Fe1 Ni1 Pt8 [P2/m]; EAM (force field); v_t (polycrystal): 1.824 km s⁻¹; θ_D^el: 253.3 K
Nb3 Ta2 Ti1 [R-3m]; PET-OMat-S (machine-learned potential) (remark: without LO-TO splitting); maximum zone-center phonon frequency (no LO-TO splitting): 380 cm⁻¹
GeBi2Se4 [R3m]; rVV10; theoretical electronic band gap: 0.24 eV
K2 Pd1 Se2 [Immm]; PET-OMAD-S (machine-learned potential); κ_l,avg (300 K): 1.952 W/(m·K); average κ_L at room temperature (isotopically pure): 1.971 W/(m·K)
In3 La1 Pt1 [I4mm], -2% (001) biaxial strain; HSE06; theoretical electronic band gap: 0.00 eV
Rh2 Zn1 Zr1 [Fm-3m]; HSEsol+SOC; D(E) averaged from about 0.2 eV below to about 0.2 eV above E_F: 0.126 states/eV per atom
Ge1 Li2 Pb1 S1 Se1 Te2 [Cm]; HSE06; formation energy: -0.70 eV/atom
ZrZn3 [Pm-3m]; MACE-MPA-0 (machine-learned potential); modulus of rigidity (Hill average): 61.79 GPa; Young's modulus (Voigt–Reuss–Hill average): 156.8 GPa; C11: 170.5 GPa; C12: 84.42 GPa; C44: 78.74 GPa; isotropic Poisson ratio (VRH): 0.269
Mg2 O3 Zn1 [I4/mmm]; GW (G₀W₀@r2SCAN); theoretical electronic band gap: 4.79 eV
Al1 As1 In5 N5 [P3m1]; HSE06; D(E) averaged from about 0.4 eV below to about 0.4 eV above E_F: 0.080 states/eV per atom
NaCd2GaSe4 [I-4]; HSE06; theoretical electronic band gap: 1.94 eV
O11 Sc2 Si3 Sn1 [P1]; optB88-vdW; theoretical electronic band gap: 3.41 eV
Al1 In1 Y1 [P6_3/mmc]; MACE-MPA-0 (machine-learned potential); V/N: 23.6 Å³ per atom
Br6 Hf1 Na2 [C2/m]; r²SCAN; formation energy: -1.81 eV/atom
Al1 As1 In2 P2 [Cm], under an applied pressure of 1 GPa; PBEsol; lowest Γ-point phonon frequency excluding acoustic modes (imaginary reported as negative): 40.76 cm⁻¹
Ge4 Se6 Sn1 [C2/m]; GAM; formation energy: -0.14 eV/atom
Mg2Pb2S3Se [R3m]; HSE06; theoretical smallest direct gap: 1.972 eV
Mo1 Rh1 Ta1 Ti1 [P4mm]; PBEsol; in-plane ρλ product: 14.91 10⁻¹⁶ Ω m²; ρ_0λ along c: 32.57 10⁻¹⁶ Ω m²; isotropic Poisson ratio (VRH): 0.354; longitudinal wave speed c_L in a polycrystal: 5.269 km s⁻¹; v_t (polycrystal): 2.507 km s⁻¹; θ_D^el: 337.2 K
B2 TiCo [Pm-3m], under +4.5% shear between [001] and [110]; r²SCAN; D(E) averaged from about 0.2 eV below to about 0.2 eV above E_F: 0.605 states/eV per atom; mean Fermi speed: 4.159 10⁵ m/s; spin polarization P close to the Fermi level: 65.86 %; maximum local spin moment: 1.377 μB; energy relative to the unstrained structure: 7.741 meV per atom; shear stress τ: 4.101 GPa
HfSnO4 [C2/m]; r2SCAN+D3(BJ); theoretical density: 7.319 g/cm3; avg. NN distance r_NN: 2.089 Å; a-axis length: 10.70 Å; lattice constant b: 3.209 Å; lattice parameter c: 5.593 Å; conventional unit cell angle β: 121.4 deg
SrYPt2Zn2 [P-3m1]; BEEF-vdW; bulk elastic modulus: 64 GPa
ordered Mg0.2Zn0.8S0.8Se0.2 [R3m]; PET-OMat-S (machine-learned potential); bulk elastic modulus: 62 GPa
La2Co5PtAl4 [Cmmm]; r²SCAN (remark: doubtful: the cell and its end members may not have kept one structure); mixing enthalpy with respect to P6/mmm LaPt3Al2 and P6/mmm LaCo3Al2: -11.30 meV per atom
ZrRuAg2 [I4/mmm]; HSE06 (remark: without LO-TO splitting); maximum zone-center phonon frequency (no LO-TO splitting): 211 cm⁻¹